First-principles data

corundum (Al2O3), Zr_Al, charge-neutral, 1 unpaired spin by r²SCAN + T-matrix (remark: not checked against measurements; leaves out scattering by the defect's spin or reorientation) → lowest phonon scattering resonance frequency (sharp or broad) from phase-shift analysis 4.2 THz
zinc-blende GeSi (F-43m), Ta on Ge's site, ordered model, charge -1, 2 unpaired electrons by r²SCAN + T-matrix (remark: not checked against measurements; leaves out scattering by the defect's spin or reorientation; the real, disordered material conducts heat much less well) → lowest phonon scattering resonance frequency (sharp or broad) from phase-shift analysis 2.2 THz
zinc-blende InAs (F-43m), F on As's site, charge +2, F relaxed off the site by r²SCAN + T-matrix (remark: not checked against measurements; the defect's scattering is probably a little low; a charged defect's resonance can depend on the cell's size; the host's gap nearly or wholly closes in this functional; rough, as a distortion around the defect is nearly unstable) → lowest phonon scattering resonance frequency (sharp or broad) from phase-shift analysis 1.2 THz